{"compound": "MnAlZrO5", "space_group": "P-1, no. 2", "method": "r2SCAN+U", "remark": "the magnetic order is undecided", "magnetization M [μB/atom]": 0.2}
{"compound": "Hf2V2C3", "space_group": "C2/m", "system": "(001) surface", "method": "r2SCAN", "work function φ [eV]": 4.0}
{"compound": "Cu2CdGeTe4", "space_group": "I-42m", "method": "r2SCAN+rVV10", "ΔEf [eV per atom]": -0.2}
{"compound": "SnVO2", "space_group": "P1, no. 1", "method": "r2SCAN+U+rVV10", "site magnetic moment (max.) [μB]": 1.50, "magnetization [T]": 0.05, "unsigned degree of spin polarisation at EF [%]": 1, "energetic preference for ferromagnetism over the lowest-lying alternative ordering [meV per magnetic atom]": -10}